Au$_2$Pt$_3$Ba [P6/mmm, hexagonal] / r2SCAN / real part of the relative permittivity at 633 nm -4.5 / ε″(633 nm) 23
ScY$_5$P$_6$ [C2/m, monoclinic] / r2SCAN / real part of the relative permittivity at 633 nm 8.0 / ε″(633 nm) 10
InPt$_2$SrSb [P2$_1$/m, monoclinic] / r2SCAN / real part of the relative permittivity at 633 nm -6.1 / ε″(633 nm) 14
antiperovskite Mn3AgN [Pm-3m] / r2SCAN / real part of the relative permittivity at 633 nm 7.3 / ε″(633 nm) 18